{"formula": "Pnma GeS (001)/Fm-3m Cs2GeF6 (110) junction", "xc": "r2SCAN+rVV10", "W_sep [J/m2]": 0.14, "minimum interfacial distance [Å]": 2.79, "interfacial dipole energy [eV]": 0.25}